Simulation summary

Sr4LaMn5O15 in C2/m by r²SCAN+U shifted to the HSE06 gap -> n(589 nm) at 45° from the b axis 0.30, n(589 nm) at 24° from the a axis 3.28, refractive index at 589 nm in another direction 45° from the b axis 3.29
C6H15BaO13P3 in P-1 by r²SCAN+rVV10 shifted to the HSE06 gap -> n(589 nm) at 17° from the a axis 1.57, refractive index (589 nm, nearly ⊥ ab plane) 1.73, n(589 nm) at 32° from the b axis 1.74
Ag2RuF6 in P4/mnc by r²SCAN shifted to the HSE06 gap -> refractive index perpendicular to the c axis at 589 nm 1.77, refractive index along the c axis at 589 nm 1.81
Tl2P2S6 in Immm by r²SCAN shifted to the HSE06 gap -> refractive index for 589 nm light polarised parallel to the a-axis 2.56, b-axis refractive index at 589 nm 2.35, refractive index along the c axis at 589 nm 2.57
KCdPuCl6 in P-31c by r²SCAN+rVV10 shifted to the HSE06 gap -> refractive index perpendicular to the c axis at 589 nm 1.67, refractive index along the c axis at 589 nm 1.64
EuAl2Se2S2 in Cccm by r²SCAN+rVV10 shifted to the HSE06 gap -> refractive index for 589 nm light polarised parallel to the a-axis 2.22, b-axis refractive index at 589 nm 2.15, refractive index along the c axis at 589 nm 2.19
Np(P2S6)2 in I41/a by r²SCAN shifted to the HSE06 gap -> refractive index perpendicular to the c axis at 589 nm 2.39, refractive index along the c axis at 589 nm 2.69
C4H4N2O2 in Pbca by r²SCAN+rVV10 shifted to the HSE06 gap -> refractive index for 589 nm light polarised parallel to the a-axis 1.57, b-axis refractive index at 589 nm 1.79, refractive index along the c axis at 589 nm 1.56
MnTiF6·6H2O in R-3 by r²SCAN+U+rVV10 shifted to the HSE06 gap -> refractive index perpendicular to the c axis at 589 nm 1.47, refractive index along the c axis at 589 nm 1.48
Sr(H2PO4)2 in P1 by r²SCAN+rVV10 shifted to the HSE06 gap -> n(589 nm) at 39° from the b axis 1.55, n(589 nm) at 14° from the a axis 1.59, n(589 nm) at 51° from the b axis 1.60
YbAl3(BO3)4 in R32 by r²SCAN shifted to the HSE06 gap -> refractive index perpendicular to the c axis at 589 nm 1.72, refractive index along the c axis at 589 nm 1.64
TlBeGaBr4 in P21/m by r²SCAN+rVV10 shifted to the HSE06 gap -> b-axis refractive index at 589 nm 2.16, refractive index at 589 nm for light polarized almost perpendicular to the bc plane 2.20, 589 nm refractive index for polarization 10° off the c-axis 2.25